DFT results

compound & system & method & remark & surface energy [J/m²] \\
\hline
FeB-type titanium monoboride & (001) surface plane, 9.1 Å thin film & PBE & doubtful: it includes the strain energy of another functional's geometry & 3.12 \\